Computed values

La2ZnN2 (I4/mmm), P_N, on 1 of 10 sublattice sites by LDA → near-Fermi-level density of states (DOS, window half-width ≈ 0.4 eV) 0.311 states/eV per atom
Sc2RhGa3 (P63/mmc), Cd substituting for Ga, 1 in 18 by r²SCAN (remark: doubtful: the average over energy may be far from the value at the Fermi level itself, and can even change the other way) → near-Fermi-level density of states (DOS, window half-width ≈ 0.4 eV) 0.498 states/eV per atom
Ca2GaBi4 (I4/mmm) by r2SCAN-L (remark: doubtful) → near-Fermi-level density of states (DOS, window half-width ≈ 0.4 eV) 0.423 states/eV per atom
Ti3Sn (Pm-3m) by LDA → near-Fermi-level density of states (DOS, window half-width ≈ 0.4 eV) 1.452 states/eV per atom
Y2PtSi3 (P6/mmm), Ge_Si, on 1 of 12 sublattice sites by HSE → near-Fermi-level density of states (DOS, window half-width ≈ 0.4 eV) 0.265 states/eV per atom
W2Al5 (P4/mbm), neutral Al_W, supercell of 42 atoms by rSCAN → near-Fermi-level density of states (DOS, window half-width ≈ 0.4 eV) 0.347 states/eV per atom
Cu2GaAl3 (P-4m2), Co_Cu, on 1 of 8 sublattice sites by r2SCAN+rVV10+SOC → near-Fermi-level density of states (DOS, window half-width ≈ 0.4 eV) 0.327 states/eV per atom
Fe4Co7Pt3 (P4mm) by PBEsol+SOC → near-Fermi-level density of states (DOS, window half-width ≈ 0.4 eV) 0.959 states/eV per atom, largest atomic spin magnetic moment 2.726 μ_B, maximum on-site orbital magnetic moment (absolute value) 0.091 μ_B
U2SbN2 (P-3m1) by GGA-PBEsol → near-Fermi-level density of states (DOS, window half-width ≈ 0.4 eV) 1.772 states/eV per atom, spin polarization near E_F 60.18 %, largest atomic spin magnetic moment 1.089 μ_B
Pt4GaSi (P4/mmm), neutral Si vacancy, 24-atom cell by r²SCAN → near-Fermi-level density of states (DOS, window half-width ≈ 0.4 eV) 0.318 states/eV per atom
NiGa4Al (I4/mcm) by TM (remark: doubtful) → near-Fermi-level density of states (DOS, window half-width ≈ 0.4 eV) 0.224 states/eV per atom
cubic perovskite BaFeO3, Cs_Ba, on 1 of 8 sublattice sites by LDA (remark: doubtful) → near-Fermi-level density of states (DOS, window half-width ≈ 0.4 eV) 0.344 states/eV per atom, spin polarization near E_F -12.74 %
La4SbTe7 (P-4m2), neutral Vac_La (next to 9 Te), supercell of 24 atoms by rMS-RPBEl (remark: doubtful) → near-Fermi-level density of states (DOS, window half-width ≈ 0.4 eV) 0.369 states/eV per atom
Fe7GaAl4 (P-3m1), Zn_Al (next to 1 Al, 10 Fe and 3 Ga), on 1 of 12 sublattice sites by r²SCAN → near-Fermi-level density of states (DOS, window half-width ≈ 0.4 eV) 0.531 states/eV per atom, spin polarization near E_F -38.34 %, total magnetization of the cell 50.75 μ_B, largest atomic spin magnetic moment 2.699 μ_B
Fe2Te (P-3m1), Ru_Fe (10-fold site), on 1 of 16 sublattice sites by r²SCAN → near-Fermi-level density of states (DOS, window half-width ≈ 0.4 eV) 0.586 states/eV per atom, spin polarization near E_F -23.08 %, total magnetization of the cell 43.35 μ_B, largest atomic spin magnetic moment 2.955 μ_B
Ag5Al6 (C2/m), Cd substituting for Al (next to 2 Ag and 10 Al), 1 in 18 by HSE → near-Fermi-level density of states (DOS, window half-width ≈ 0.4 eV) 0.261 states/eV per atom